PdPt<sub>6</sub>Sn<sub>4</sub> in P3m1, trigonal / PET-OMat-S (machine-learned potential) / lowest optical phonon at the zone centre (negative if imaginary) -27.88 cm⁻¹
Co<sub>2</sub>CuAl in P4/mmm, tetragonal / DFT-PBEsol / lowest optical phonon at the zone centre (negative if imaginary) 153.4 cm⁻¹
UPtSb in P6<sub>3</sub>/mmc, hexagonal / DFT (r2SCAN) (remark: doubtful: this method may have relaxed the cell to another structure than the given one) / lowest optical phonon at the zone centre (negative if imaginary) 66.64 cm⁻¹
Hf<sub>3</sub>Ru<sub>3</sub>GeSi<sub>2</sub> in P-62m, hexagonal / DFT-PBEsol / lowest optical phonon at the zone centre (negative if imaginary) 82.14 cm⁻¹
La3O in P6322 / SevenNet-l3i5 (machine-learned potential) / lowest optical phonon at the zone centre (negative if imaginary) 10.22 cm⁻¹
Gd<sub>4</sub>BiSbC<sub>4</sub> in P4/mmm, tetragonal / DFT-PBEsol / lowest optical phonon at the zone centre (negative if imaginary) -349.6 cm⁻¹
SrHgAs in P-6m2, hexagonal / DFT-PBEsol / lowest optical phonon at the zone centre (negative if imaginary) -49.05 cm⁻¹
KLiTlSb in R3m, rhombohedral / PET-OMAD-S (machine-learned potential) / lowest optical phonon at the zone centre (negative if imaginary) 75.28 cm⁻¹
Ti<sub>3</sub>Ir<sub>2</sub>NiZn<sub>2</sub>Si in Amm2, orthorhombic / SevenNet-l3i5 (machine-learned potential) / lowest optical phonon at the zone centre (negative if imaginary) 76.71 cm⁻¹
CCl3F3Si in C2/m, at 2 GPa / SevenNet-l3i5+D3(BJ) (machine-learned potential) / lowest optical phonon at the zone centre (negative if imaginary) 19.36 cm⁻¹
In<sub>4</sub>SnSb<sub>2</sub>Se in I-42m, tetragonal / vdW-DF-C09 / lowest optical phonon at the zone centre (negative if imaginary) 29.00 cm⁻¹
Ga<sub>3</sub>AlNSb<sub>3</sub> in R3m, rhombohedral / PET-MAD-S 1.6 (machine-learned potential) / lowest optical phonon at the zone centre (negative if imaginary) -58.09 cm⁻¹
RuPtNiAl in F-43m, cubic / MACE-MPA-0 (machine-learned potential) / lowest optical phonon at the zone centre (negative if imaginary) 149.1 cm⁻¹
Nb3C4 in Immm / DFT-PBEsol / lowest optical phonon at the zone centre (negative if imaginary) 61.78 cm⁻¹
Ir<sub>3</sub>Co<sub>4</sub> in R3m, rhombohedral / DFT-PBEsol / lowest optical phonon at the zone centre (negative if imaginary) 55.87 cm⁻¹
cubic perovskite barium zirconium oxide, -3% (110) biaxial strain / DFT-PBEsol / lowest optical phonon at the zone centre (negative if imaginary) 26.61 cm⁻¹ / mean electronic relative permittivity 4.952 / long-wavelength refractive index (mean over directions) 2.225 [experimental value: unstrained BaZrO3 (Pm-3m): electronic permittivity = 4]
Hf2TiPd2Ni2Sb4 in Pm / PET-OMat-S (machine-learned potential) / lowest optical phonon at the zone centre (negative if imaginary) 34.29 cm⁻¹
Rh<sub>6</sub>PtCu in C2/m, monoclinic / MACE-MPA-0 (machine-learned potential) / lowest optical phonon at the zone centre (negative if imaginary) 110.3 cm⁻¹
TaIrCo<sub>4</sub> in F-43m, cubic / DFT (r2SCAN) (remark: doubtful) / lowest optical phonon at the zone centre (negative if imaginary) 116.7 cm⁻¹
Mg2Fe3Al in R-3m / DFT (LDA) / lowest optical phonon at the zone centre (negative if imaginary) 122.2 cm⁻¹
Fe<sub>2</sub>Ir<sub>5</sub> in Immm, orthorhombic / MACE-MPA-0 (machine-learned potential) (remark: not the ground state) / lowest optical phonon at the zone centre (negative if imaginary) 67.80 cm⁻¹
ScTi<sub>3</sub>Co<sub>8</sub> in R3m, rhombohedral / MACE-MPA-0 (machine-learned potential) / lowest optical phonon at the zone centre (negative if imaginary) 58.77 cm⁻¹
CO<sub>2</sub> (carbon dioxide) in P4<sub>2</sub>/mnm, tetragonal, external pressure of 2 GPa / rVV10 / lowest optical phonon at the zone centre (negative if imaginary) 131.3 cm⁻¹
Si<sub>2</sub>Se<sub>3</sub> in P-31m, trigonal / rev-vdW-DF2 / lowest optical phonon at the zone centre (negative if imaginary) 60.35 cm⁻¹ / reflectance at 589 nm 38.01 % / refractive index at 589 nm 3.986 / extinction coefficient at 589 nm 0.928 / refractive index at 193 nm 1.763 / extinction coefficient at 193 nm 2.636
PdAg<sub>2</sub>Se in Cmcm, orthorhombic / DFT-PBEsol / lowest optical phonon at the zone centre (negative if imaginary) -44.00 cm⁻¹
Fe<sub>2</sub>Pt<sub>2</sub>PdNi in P4mm, tetragonal / EAM (force field) / lowest optical phonon at the zone centre (negative if imaginary) 64.18 cm⁻¹
Ba<sub>2</sub>TiSnO<sub>6</sub> in Fm-3m, cubic, -0.75% (001) biaxial strain / DFT-PBEsol / lowest optical phonon at the zone centre (negative if imaginary) 112.3 cm⁻¹ / mean electronic relative permittivity 5.292 / long-wavelength refractive index (mean over directions) 2.300 / birefringence (extraordinary less ordinary index) -0.002
C10H24Cu2N4O8 in P-1 / CHGNet 0.3.0+D3(BJ) (machine-learned potential) (remark: not the ground state) / lowest optical phonon at the zone centre (negative if imaginary) 44.31 cm⁻¹
ordered In<sub>0.2</sub>Ga<sub>0.4</sub>Al<sub>0.4</sub>P in I-4m2, tetragonal / GFN1-xTB (tight binding) / lowest optical phonon at the zone centre (negative if imaginary) 60.01 cm⁻¹
Ba<sub>2</sub>Mo<sub>2</sub>PO<sub>5</sub> in P4/mmm, tetragonal / MACE-MPA-0 (machine-learned potential) / lowest optical phonon at the zone centre (negative if imaginary) -149.4 cm⁻¹
Sc<sub>3</sub>Cd<sub>2</sub>In in P4/mmm, tetragonal / DFT (r2SCAN) / lowest optical phonon at the zone centre (negative if imaginary) 83.28 cm⁻¹
K<sub>2</sub>MgGeS<sub>4</sub> in I-42m, tetragonal / DFT (r2SCAN) / lowest optical phonon at the zone centre (negative if imaginary) 89.28 cm⁻¹